DFT results

β-Si3N4 (0001) surface without adsorbates, surface Si atom (bonded to 3 N, and to N of the adsorbate; 0.2 Å below the adsorbate-free surface's top heavy atom; Si-N 1.73 to 1.76 Å, Si-adsorbate N 1.81 Å) beside intact adsorbed SiH2(NEt2)2, adsorbed at an areal density of 0.67/nm² | r²SCAN ΔSCF on r²SCAN+rVV10 geometries (remark: its lab check passed, but had no case like this; the surface is metastable, as it has a lower form; partly dissociated, with a bond stretched by over 18%; at best metastable, as a reacted form is lower) | EB(Si 2p3/2) (adsorbate-free surface E_vac = 0, calibrated to one experimental line) 107.64 eV | XPS chemical shift of Si 2p3/2 from the substrate component 0.84 eV | Si 2p3/2 initial-state shift vs. the substrate line 0.87 eV | final-state component of the Si 2p3/2 CLS (referenced to the substrate line) -0.03 eV
alpha-Ge, point defect Cu_Ge, at the measured lattice, charge 0, spin 1/2, about Cs symmetry, nucleus: Ge with 4 Ge at 2.45 to 2.48 Å, 3.95 Å from the atom with the most spin, mean of 2 alike | PBEsol on HSE06 geometries (remark: probably depends on the cell's size; sensitive to the k-mesh; the isotropic part lacks core polarization) | ⁷³Ge isotropic HF parameter a -2.24 MHz | ⁷³Ge dipolar hyperfine constant T (A∥ = a_iso + 2T) -0.89 MHz